Within GGA-PBEsol, the band of the C-C stretch of CH3 bonded to C (mixed with the N-C stretch of CH2 bonded to C and N; the lower in wavenumber of 2 such; 2 modes per cell) at the reacting site after the step N-H* + Hf(NEtMe)4 → N-Hf(NEtMe)3* + HNEtMe on α-cristobalite SiO2(101) with 4.9 NH2 per nm² (1.6 nm² cell) (remark: such values missed their lab check in r2SCAN+rVV10; one of several forms of this termination; the product may have lower forms) is found to have a harmonic wavenumber (intensity-weighted mean) of 869 cm-1.

Within r²SCAN+rVV10, the band of the symmetric C-H stretch of CH2 bonded to C and Zn (one mode per cell) at the reacting site after the step O-H* + ZnEt2 → O-ZnEt* + C2H6 on amorphous InGaZnO4 with 6.9 OH per nm² (1.2 nm² cell) (remark: such values missed their lab check in r2SCAN+rVV10; one small patch, and a learned potential made the glass; noisy force constants; the product may have lower forms) is found to have a harmonic wavenumber of 3020 cm-1, an anharmonic wavenumber (Morse estimate) of 2888 cm-1 and a harmonic wavenumber with D in place of H of 2194 cm-1.

The band of the Si-H stretch of SiH bonded to three Si (one mode per cell) at the reacting site after the step SiH3Cl(g) → SiH2Cl* + H* (at neighbouring atoms of two dimers in one row (bare Si and bare Ge)) on pristine Si(001)(2×1) (2.4 nm² cell) was studied in r²SCAN+rVV10 (remark: the product may have lower forms), where its harmonic wavenumber equals 2152 cm-1, its anharmonic wavenumber (Morse estimate) equals 2071 cm-1 and its harmonic wavenumber with D in place of H equals 1548 cm-1.

The band of the N-H stretch of hydrogen-bonded NH bonded to three Al (one mode per cell) at the reacting site before the step N-H* + N-Hf(NH2)3* → (N)2Hf(NH2)2* + NH3 (earlier: HfCl4 binds at N-H and loses Cl as HCl, then NH3 replaces the grafted group's Cl with NH2, releasing HCl (three times)) on AlN(10-10) surface with each top-layer Al capped by one NH<sub>2</sub> and each top-layer N by one H (0.9 nm² cell) was studied in rev-vdW-DF2, where its harmonic wavenumber equals 3044 cm-1.

The band of the B-Cl stretch of Cl bonded to B and two Mo (mixed with the Mo-B stretch of B bonded to two Cl and three Mo; B-Cl stretch of Cl bonded to B and Mo; one mode per cell) at the reacting site after the step BCl3 → BCl2* + Cl* on pristine Mo(110) slab (1.1 nm² cell) was studied in GGA-PBEsol (remark: such values missed their lab check in r2SCAN+rVV10; the product may have lower forms), where its harmonic wavenumber equals 560 cm-1.

Within RPBE at r²SCAN's lattice, C on O's site next to a vacancy of O in HfO2 [Pca21] (charge +2, at a 3-fold site of O, C1 symmetry, local vibrational mode: the only one, an asymmetric O-C-Hf stretch) (remark: its lab check passed, but had no case like this) is found to have a harmonic wavenumber of 889 cm-1.

Within rev-vdW-DF2, the band of the rock of CH3 bonded to Si (the higher in wavenumber of 2 such; one mode per cell) at the reacting site after the step SiMe3* → SiMe2* + Me* (earlier: SiMe3(NMe2) dissociates at its bond to NMe2) on pristine Ru(0001) slab (1.0 nm² cell) (remark: such values missed their lab check in r2SCAN+rVV10; the product may have lower forms) is found to have a harmonic wavenumber of 810 cm-1.

Within rev-vdW-DF2, the band of the Si-N stretch of NH2 bonded to Hf and Si (4 modes per cell) at the reacting site after the step N-HfCl3* + N2H4 → N-HfCl2(NHNH2)* + HCl (earlier: HfCl4 binds at N-H and loses Cl as HCl) on (0001) surface of β-Si<sub>3</sub>N<sub>4</sub> bearing 6.0 NH<sub>2</sub> and 6.0 NH per square nanometer (1.5 nm² cell) (remark: such values missed their lab check in r2SCAN+rVV10; the product may have lower forms) is found to have a harmonic wavenumber (intensity-weighted mean) of 776 cm-1.

The band of the C-C stretch of CH bonded to two C and Ru (mixed with the bend of CH bonded to two C and Ru; the higher in wavenumber of 2 such; 2 modes per cell) at the reacting site after the step RuCp2 → Ru(C5H5)* + C5H5* on Ir(111), with a quarter layer of O in fcc hollows (2×2) (1.0 nm² cell) was studied in rev-vdW-DF2 (remark: such values missed their lab check in r2SCAN+rVV10; the product may have lower forms), where its harmonic wavenumber (intensity-weighted mean) equals 1340 cm-1.